Computed values

r²SCAN ΔSCF predicts that a Zn atom (neighbours O at 1.94, 1.94, 1.99 and 2.15 Å; nearest metal Ga at 2.98 Å) in amorphous In-Ga-Zn oxide (In:Ga:Zn = 1:3:2) (defect-free, quenched sample 8) (remark: not checked against measurements; a learned potential made the glass) has a core-electron binding energy shift ΔCEBE of Zn 2p from the Zn mean in the defect-free film of 0.10 eV. transition-state theory on PBEsol with r²SCAN+rVV10's prefactor gives a single Sn adatom on Mo(211) (remark: the same calculation in r2SCAN+rVV10 missed its lab check on barriers; the prefactor is assumed, and may be tenfold off) an adatom-surface atom exchange rate per path at 25 °C of 9.9e-17 s⁻¹, an adatom-surface atom exchange rate per path at 100 °C of 4.8e-11 s⁻¹, an adatom-surface atom exchange rate per path at 250 °C of 0.00014 s⁻¹ and an adatom-surface atom exchange rate per path at 400 °C of 0.56 s⁻¹. r²SCAN+rVV10 predicts that an isolated Co adatom on Ta(110) with 25% Pd in the top layer (remark: functionals disagree on its spin; the added element's arrangement is assumed) has an energy change on exchange with a surface atom of -0.376 eV. r2SCAN gives a free-standing 1.16 nm diameter [2-1-10] nanowire of trigonal Cu2Al3 (space group P-3m1, No. 164) (wire stoichiometry Al18Cu12, 30 atoms in the 1D unit cell, temperature 300 K, axial current flow) (remark: not checked against measurements; magnetic here, unlike the bulk, perhaps spuriously; functionals differ widely on its moments; another spin state competes) a ballistic conductance of 7.30 G₀, a ballistic conductance normalised to cross-sectional area of 0.533 ×10¹⁵ S/m², a conductance per unit cross section relative to bulk in the ballistic limit of 0.974, a σ/σ_bulk in the constant relaxation time approximation with τ = τ_bulk of 0.627 and a percentage of ballistic conductance carried by majority-spin electrons of 56 %. r2SCAN predicts that sodium diffusing by the vacancy mechanism in hexagonal TaN (space group P-6m2, No. 187) (substitutional on the Ta site, paired with V_Ta) (remark: a structure wasn't relaxed in its final electronic state) has a Bader atomic charge of sodium in the transition-state configuration of 0.77 e, a μ(Na) at the transition state of 0.04 μ_B, a saddle-point relaxation volume of -4.5 Å³, a minimum Na-N distance at the transition state of 2.16 Å and a minimum Na-Ta distance at the transition state of 2.46 Å. optB86b-vdW predicts that a bilayer of GaSe-type Ga2SSe (S-Ga-Ga-Se from the bottom) on PtSe2 in AbC CaaC stacking (stacking sequence read from the bottom up, capital letters denote anions, lattice-matched by strain) (remark: not checked against measurements) has a change in electrostatic potential from the bottom vacuum to the top vacuum of 337.1 mV. transition-state theory on HSE06-D3(BJ)//r²SCAN+rVV10 gives the reaction OH* + H2S → SH* + H2O (surface group's replacement) on hydroxylated rutile SnO2(110) with 4.7 terminal OH and 4.7 bridging OH per nm² (1.29 nm² supercell) (remark: not checked against measurements; sensitive to the slab's thickness) a log₁₀ of the rate of crossing the barrier from the gas, per free site, in s⁻¹, at p = 1 Torr and T = 100 °C of -9.6, a log₁₀ of the rate of crossing the barrier from the gas, per free site, in s⁻¹, at p = 1 Torr and T = 200 °C of -7.2, a log₁₀ of the rate of crossing the barrier from the gas, per free site, in s⁻¹, at p = 1 Torr and T = 300 °C of -5.6, a log₁₀ of the rate of crossing the barrier from the gas, per free site, in s⁻¹, at p = 1 Torr and T = 400 °C of -4.5, a log10 of the rate constant in s⁻¹ from the adsorbed state at 100 °C of -4.4 and a log10 of the rate constant in s⁻¹ from the adsorbed state at 200 °C of -1.1. r2SCAN gives a free-standing 0.81 nm diameter [100] nanowire of tetragonal Al3Hf (space group I4/mmm, No. 139) (D0₂₂ structure, 12 atoms per repeat, Al9Hf3) (remark: magnetic here, unlike the bulk, perhaps spuriously; functionals differ widely on its moments; another spin state competes) a largest local magnetic moment on any atom of 0.24 μ_B, a minimum atomic magnetic moment m_min (negative when opposite to the largest moment) of -0.01 μ_B and a Σμ_i over all atoms in the 12-atom cell of 0.30 μ_B. RPBE gives a Si dangling bond with three Si back-bonds in the near-interface region of Si(001) covered by SiO2 (0.7 Å into the Si from interface 2, total charge 0, reaction: Si-F + H2O → Si-OH + HF) (remark: one path at one site in one model; not checked against measurements) an initial state (IS) energy with the noninteracting neutral passivated defect and H2O gas molecule as the reference of 0.38 eV, a transition-state energy relative to the isolated neutral passivated site and gas-phase H2O of 1.41 eV and a final-state energy relative to the isolated neutral passivated site and gas-phase H2O of 0.57 eV. DD-r²SCAN gives zirconium-site iridium (Ir_Zr) in monoclinic ZrO2 (space group P2_1/c, No. 14) (net spin moment: 0 μB for charge -1, 1 μB for charge -2) (remark: one charge is never the lowest (negative U)) a (−1/−2) charge transition level above the VBM of 4.81 eV and a (−1/−2) charge transition level below the CBM of 1.20 eV. HSE06 predicts that boron-site iridium (Ir_B) in cubic BAs (remark: a charge may not be stable) has a max. stable charge state q of 2 e. RPBE gives tetragonal CuAl2 (space group I4/mcm, No. 140) (C16 structure, uniaxial tension along [001], all other stress components relaxed) (remark: the same calculation in r2SCAN missed its lab check; the functionals may not fail in the same way) a theoretical tensile strength, taken at the first true-stress peak of 7.42 GPa. TASK predicts that a near-interfacial V_Si center in an Al2O3-on-Si(001) stack (Si side of interface 1 (upper Si(001) face adjoining Al2O3), depth 8.6 Å, site with 4 Si neighbors) (remark: one site in one model; the defect moves or rebonds away from this site; the same calculation in HSE06 missed its lab check) has an Et − Ev (-1/-2), Si of 0.92 eV. PBEsol predicts that the band of the bend of OH bonded to two La and Mo (the lower in wavenumber of 2 such; one mode per cell) at the reacting site after the step O-H* + MoO2Cl2 → O-MoO2Cl* + HCl on hydroxylated hexagonal La2O3(0001) surface with 10.0 OH/nm² (1.2 nm² surface cell) (remark: not checked against measurements; one of several forms of this termination; the product may have lower forms; rough, from few k-points) has an infrared band strength per cell, summed over the two in-plane axes of 410 km/mol. r²SCAN+rVV10 predicts that a shorted capacitor of polar (Pca21) ZrO2 (001) between Ti-ended TiN(111) electrodes (8 cation planes thick, rock-salt TiN strained to fit the film, abrupt single-domain model, polarization counted from cubic fluorite, with 1/2 O added for each outermost cation at its top interface, polarized away from the top interface) (remark: not checked against measurements) has an out-of-plane lattice strain in the center of the film relative to bulk under the same in-plane strain of 0.1 % and an average out-of-plane polar displacement of cations relative to anions in the bulk of 0.29 Å. RPBE on rescaled rev-vdW-DF2 geometries predicts that Zr-doped stepped Ru(10-15) (one dopant atom on the Ru site 3.9 Å below the surface) (remark: the same calculation in rev-vdW-DF2 missed its lab check on pure metals) has a Zr-for-Ru substitution energy vs. solid zirconium and ruthenium of -0.59 eV. r2SCAN gives an Zn atom dissolved interstitially in amorphous W4N (relaxation started from the biggest holes in the network, averaged over sites) (remark: this method missed its lab check; a learned potential made the glass; single hops understate the barrier to diffusion) a smallest single-jump activation barrier of 2.05 eV and a saddle-point solution energy of the lowest-barrier hop vs. bulk Zn of 2.90 eV. LAK on r²SCAN geometries gives an In atom (bonded to 4 O; to 5 O without the defect; 2.54 Å from the defect) at an O vacancy (charge +2; the missing O was bonded to 1 In and 2 Zn; nearest metals Zn at 2.1 Å, Zn at 2.1 Å, In at 2.5 Å, In at 3.4 Å and Zn at 3.5 Å) in amorphous oxide of In and Zn in the atomic ratio 1:1 (remark: such values missed their lab check, which had only other elements; a learned potential made the glass) a ¹¹⁵In nuclear quadrupole coupling constant (C_Q) of 247 MHz. RPBE at r²SCAN's lattice predicts that the sulfur-fluorine pair (S_Si–F_i) in diamond cubic Si (charge 0, C1 but nearly Cs symmetry, local vibrational mode: the only one, mainly a stretch of Si-F) has an ω_harm (64-site cell, 1 k-point) of 757 1/cm. r2SCAN gives gallium-site sodium (Na_Ga) in monoclinic Ga2O3 (Ga site, CN = 6 (O), d_avg = 2.00 Å, M = 1 μB (q = +1), 0 μB (q = 0)) (remark: the spin is unsure; from an extrapolated curve; such values missed their lab check) a relaxation energy in charge state +1, from the equilibrium geometry of charge state 0 of 0.50 eV and a Huang–Rhys factor on the q = +1 potential energy surface, starting from the q = 0 structure of 11. HSE06 ΔSCF on r²SCAN+rVV10 geometries gives a surface O atom (bonded to H and 3 Hf; donating an H bond to Cl; 1.1 Å below the adsorbate-free surface's top heavy atom) beside reacted SiMe2Cl2 (split into C2H6ClSi (on Hf and O) and Cl (on Hf)) on hydroxylated m-HfO2(-111) with terminal and bridging OH coverages of 2.3 and 2.3 nm⁻² (surface coverage 0.76 nm⁻²) (remark: its lab check passed, but had no case like this; other products may be lower) an EB(O 1s) (adsorbate-free surface E_vac = 0, calibrated to one experimental line) of 536.90 eV and an O 1s binding energy shift relative to the substrate peak of 1.70 eV. optB88-vdW//rev-vdW-DF2 gives the cleavage of one O atom from adsorbed CO2 to form CO* and O* on the Sc/Si termination of ScSi(010) (axes chosen so that c < a < b) (remark: the same calculation in rev-vdW-DF2 missed its lab check; the saddle has no imaginary mode on a rigid slab) an Ea from the adsorbed reactant of 0.83 eV and a transition-state level on the energy profile, with the gas-phase reactant as zero of -1.57 eV. r²SCAN+rVV10 predicts that the reaction Si-O + HCl → Si-Cl + H-O of one molecule with one Si-O bond in densified amorphous SiO2 (at one 1.62 Å bond picked as typical, with the attacked Si bonded to 4 O, and the leaving O to 2 Si at an angle of 139° to the bond, at the transition state) (remark: the glass is a bond-switching model; the attacked bond doesn't fully break) has a Bader charge on the attacked Si atom of 3.25 e, a Bader effective charge of the departing O atom of -1.55 e, an atoms-in-molecules (AIM) net charge of the molecule's chlorine of -0.65 e and a QTAIM charge of the transferred H atom of 0.59 e. HSE06 on r²SCAN geometries gives N on Ge's site at the Lomer edge dislocation in cubic Ge (space group Fd-3m, No. 227) (Burgers vector 1/2⟨110⟩, line along ⟨110⟩, glide plane (001), core structure: 5/7 ring, one defect per 16.1 Å of line) (remark: the same calculation in r2SCAN missed its lab check in Si; an electronic state is unsure; the crystal between the cell's cores is strongly sheared) a binding energy to the dislocation in charge state +1 (positive = attractive) of 2.14 eV. r2SCAN predicts that an O atom (bonded to 1 In, 2 Ga and 1 Zn; to 1 In and 2 Ga without the defect; 2.68 Å from the defect) at an O vacancy (charge +2; the missing O was bonded to 2 Ga and 2 Zn; nearest metals Ga at 1.7 Å, Zn at 2.1 Å, Ga at 2.5 Å, Zn at 2.7 Å and Ga at 3.1 Å) in low-density amorphous InGaZnO4 (4.75 g/cm³) (remark: not checked against measurements; a learned potential made the glass; includes a lasting rearrangement of the glass; without the cell's charged background, about 0.2 eV higher per unit of positive charge; with the core hole its sign may differ) has an initial-state ΔBE(O 1s) vs. the O mean in the defect-free film of 0.74 eV and an O 1s BE shift (initial state only, same atom, defective minus pristine) of 0.13 eV. PBEsol on r²SCAN geometries predicts that dissolved Ag in NiSi2 (space group Fm-3m) (rich limits set by the pure elements or spontaneous vacancies, ignoring other compounds) (remark: the same calculation in r2SCAN missed its lab check; this route is in doubt) has an equilibrium activation energy Q for diffusion via Ni vacancies in the Ni-rich limit, measured from its lowest-energy site of 8.75 eV, an equilibrium activation energy for diffusion by the Si vacancy mechanism, relative to its most stable site (Ni-rich limit) of 1.49 eV, an equilibrium activation energy for diffusion by the Ni vacancy mechanism, relative to its most stable site (Si-rich limit) of 5.36 eV and an equilibrium activation energy Q for diffusion via Si vacancies in the Si-rich limit, measured from its lowest-energy site of 2.17 eV. BEEF-vdW on rev-vdW-DF2 geometries predicts that an ordered monolayer of the thiol C11H22S (R-SH → RS* + ½ H2, R = undec-10-enyl) on bare (111)-oriented gold surface (5.49 molecules/nm², 2 per cell) (remark: not checked against measurements; without the herringbone reconstruction) has a Φ_bare of 5.37 eV. harmonic transition-state theory on RPBE//rev-vdW-DF2 predicts that Ir(cyclo[CH2CH2CHCHCH2CHCHCH])(EtCp)* ⟶ Ir(EtCp)* + cyclo[CH2CH2CHCHCH2CHCHCH]* over iridium(100) (remark: an adsorbate's ring lies on the surface, and has nearly left its metal; DFT didn't follow the whole path) has a log10(kf/s⁻¹) at 200 °C of -0.1, a log10(kf/s⁻¹) at 300 °C of 2.3 and a log10(kf/s⁻¹) at 400 °C of 3.9. r2SCAN gives an O atom (bonded to 2 Ga and 1 Zn; 3.90 Å from the defect) at interstitial H (charge -1; as a hydroxyl; nearest metals Ga at 2.4 Å, Ga at 2.6 Å, Ga at 2.9 Å, Zn at 3.0 Å and Ga at 3.1 Å) in amorphous oxide of Ga and Zn in the atomic ratio 2:1 (remark: not checked against measurements; a learned potential made the glass; metals trap two of the electrons; without the cell's charged background, about 0.2 eV higher per unit of positive charge; with the core hole its sign may differ) an initial-state ΔBE(O 1s) vs. the O mean in the defect-free film of 0.53 eV and an O 1s BE shift (initial state only, same atom, defective minus pristine) of 0.34 eV. ωB97M-V/C-PCM//B3LYP-D4 gives the aqueous cleavage of the Si-Br bond of Si(SiH3)3-Br (a cluster model of silicon after a halogen's etch) by F⁻ (1 further explicit water, etchant at 1 mol/L, associative path) (remark: this method missed its lab check; rough, as its top isn't a saddle; with so few waters the barrier may be far off) a Gibbs free energy barrier at 25 °C (largest rise from the reactants or any preceding minimum) of 21.5 kJ mol⁻¹ and a log10 of the reaction rate per bond in 1/s from the Eyring equation at 25 °C with 1 M etchant of 9.0. r2SCAN gives an O atom (bonded to 2 In and 2 Zn; 3.52 Å from the defect) at an O vacancy (charge +2; the missing O was bonded to 2 In and 2 Zn; nearest metals Zn at 2.1 Å, In at 2.2 Å, In at 2.4 Å, Zn at 3.1 Å and In at 3.8 Å) in amorphous InGaZnO_x (In/Ga/Zn molar ratio 3/1/1) (remark: such values missed their lab check; a learned potential made the glass) an oxygen-17 quadrupolar coupling C_Q of 4.20 MHz and an EFG asymmetry parameter η of 0.84. HSE06 predicts that C on N's site next to a vacancy of Al in wurtzite AlN (space group P63mc) (net spin 0 μB at charge -2 and 1 μB at charge -3, in a metastable form at charge -2) (remark: the pair isn't bound at some charges; such values missed their lab check) has a relaxation energy in charge state -2, from the equilibrium geometry of charge state -3 of 0.62 eV, a Huang–Rhys factor on the q = -2 potential energy surface, starting from the q = -3 structure of 11, a 1D effective phonon energy ħΩ, charge -2, -2/-3 CCD of 45 meV, a relaxation energy in charge state -3, from the equilibrium geometry of charge state -2 of 0.65 eV, a Huang–Rhys factor on the q = -3 potential energy surface, starting from the q = -2 structure of 11 and a 1D effective phonon energy ħΩ, charge -3, -2/-3 CCD of 46 meV.